Computed values

C16H8N2 in No. 2, pressure: 0.5 GPa by HSE06+D3 => maximum distance from N to its first-shell neighbors 1.156 Å, ΔV/V -4.196 %